{"formula": "WSTe", "sg": "Pm", "case": "two-dimensional structure, 2-layer slab", "xc": "WC", "EA [eV]": 3.87}